{"compound": "(2×1)-reconstructed Si₀.₅Ge₀.₅(100) surface with every dimer atom capped by a single Cl", "system": "one impact of a neutral 25 eV Kr atom, incident along the normal, aimed at a point 0.1 Å from the highest Si atom, on a line that passes 0.64 Å from Cl 1.9 Å above the top and 0.10 Å from Si at the top, slab at 0 K", "method": "r²SCAN molecular dynamics", "remark": "not checked against measurements; one trajectory, not a mean", "final translational energy E_f of scattered Kr [eV]": 1.10, "fraction of incident energy retained by the reflected Kr [%]": 4.4, "angle of reflection θ_r of Kr relative to the normal [°]": 12, "angular deflection of the scattered krypton from its initial direction [°]": 168}